DFT results

- IrCo$_6$Ni$_5$ (001) surface [Immm], film 5.2 angstroms in thickness: DFT-PBEsol work function 4.9 eV
- MoCr$_8$, (101)-oriented film, parent-cubic {310} orientation, thickness of about 8 Å, with replacement of the outermost chromium by iron: DFT-PBEsol work function 4.5 eV
- SrPdZnGe$_2$ (100) surface [I$\bar{4}$m2], film 6.4 angstroms in thickness: DFT-r2SCAN work function 3.8 eV
- GdPdSb (10$\bar{1}$0) surface [P6$_3$mc], film 11.8 angstroms in thickness: DFT-HSE06 work function 4.4 eV